Calculated properties

According to r2SCAN meta-GGA, AlCTi3 (space group Pm-3m) (remark: without LO-TO splitting) has a top zone-centre optical mode of 694 cm-1.
According to HSE06 hybrid DFT, AlBa2O6Ta (space group Fm-3m) has a theoretical VBM–CBM gap of 5.14 eV.
According to HSE03, Sc2ZrGaC (space group P4/mmm) has a cell volume per atom of 17.8 Å³/atom.
According to DFT (PBEsol), CGeV2 (space group C2/m) has a cell volume per atom of 11.8 Å³/atom.
According to r2SCANh+SOC, Cs2TiBr5I (space group I4mm) has a cell volume per atom of 36.8 Å³/atom.
According to DFT (PBEsol), BrClH2O2PbSr (space group Cm) has a cell volume per atom of 18.1 Å³/atom.
At the GW (G0W0@HSE06) level, Ba3Nb2O9Sr (space group P-3m1) (+3% strain along the [11-20] axis, no transverse cell relaxation) shows a theoretical minimum direct band gap of 4.971 eV.
According to rMS-RPBEl, Ag2SrZn (space group R3m) has a DOS within ~0.2 eV of EF of 0.426 states/eV per atom and an average Fermi velocity of 7.936 10⁵ m/s.
At the DFT (PBEsol) level, Hf2MnRh (space group P4/mmm) (-1.6% [110] uniaxial strain) shows a frequency of the lowest Γ-point optical mode (negative values denote imaginary frequencies) of 81.32 cm-1.
According to rSCAN, BeS2Zn (space group P-4m2) ((001) plane strained biaxially by +3%, remaining dimensions unchanged) has an E_strained − E_unstrained of 17.02 meV per atom and a mean in-plane stress (negative in compression) of 5.133 GPa.
According to HSE12s, BaF2Sr (space group R-3m) has a bulk modulus of 36 GPa.
According to r2SCAN meta-GGA, AsGa5N4 (space group R3m) has a frequency of the lowest Γ-point optical mode (negative values denote imaginary frequencies) of 54.20 cm-1.
At the DFT (PBEsol) level, Cu2ZnSnS4 (space group I-4) (-3% uniaxial strain along [001]) (remark: doubtful: the gap is so narrow that the bands may be crossed or inverted) shows a theoretical minimum direct band gap of 0.070 eV.
According to N12, Al2PtRu (space group P4/mmm) has a formation enthalpy of -0.91 eV atom⁻¹.
According to optB88-vdW, Al2Ba2Se5 (space group P-3m1) has a frequency of the lowest Γ-point optical mode (negative values denote imaginary frequencies) of 45.53 cm-1.
According to vdW-DF3-opt1, AuLaPdRh (space group Pmmm) has a DOS within ~0.2 eV of EF of 0.426 states/eV per atom and an average Fermi velocity of 5.005 10⁵ m/s.